First-principles data

r2SCAN+rVV10 run on Si2N2O (amorphous), reaction Si-N + HCl → Si-Cl + H-N of one molecule with one Si-N bond, at one 1.72 Å bond picked for a low transition state, with the attacked Si bonded to 1 O and 3 N, and the leaving N to 3 Si at angles of 87° and 122° to the bond, with the molecule beside it, before it reacts (remark: a learned potential made the glass) finished: Si–N distance (attacked atom to leaving atom) = 1.73 Å, d(Si–Cl) between the attacked atom and the Cl from the molecule = 3.30 Å, separation between the incoming molecule's Cl and the transferred H = 1.31 Å, N(leaving)–H(transferred) distance = 1.91 Å
DFT (r2SCAN) run on amorphous 2:1:2 indium-gallium-zinc oxide, Zn atom (bonded to 4 O; 3.78 Å from the defect) at an O vacancy holding one H (charge -1; as H on metal; the missing O was bonded to 2 In and 1 Ga; nearest metals Ga at 1.6 Å, In at 1.6 Å, In at 2.8 Å, Ga at 3.2 Å and Zn at 3.5 Å) (remark: not checked against measurements; a learned potential made the glass; it may ionize in a larger cell; metals trap two of the electrons, and in HSE06 such forms are almost never as stable as charge +1; without the cell's charged background, about 0.2 eV higher per unit of positive charge; with the core hole its sign may differ) finished: Zn 1s XPS binding energy shift (initial-state approximation) referenced to the mean of all Zn sites in the defect-free film = 0.12 eV, Zn 1s binding energy shift without final-state effects, relative to the same atom in the absence of the defect = 0.23 eV
r2SCAN ΔSCF on r2SCAN+rVV10 geometries run on bare (110) face of InP, F atom (bonded to Mo; one of 6 alike) of intact adsorbed MoF6, surface coverage 0.68 nm⁻² (remark: not checked against measurements) finished: F 1s BE shift, initial-state part (reference: F bonded to Mo in gas-phase MoF6) = -1.40 eV
PBE0-D4//rev-vdW-DF2 run on solid Cr(C9H12O3)(CO)3 (C9H12O3 has SMILES COc1cc(OC)cc(OC)c1), molecular crystal, space group R3c, 2 formula units per primitive cell (remark: the same calculation in rev-vdW-DF2 missed its lab check on differences between like compounds) finished: electronic sublimation energy (no vibrational corrections) = 121.3 kJ/mol, heat of sublimation at 298 K = 114.5 kJ/mol, change in D4 dispersion energy on sublimation (static, gas minus crystal) = 103.8 kJ/mol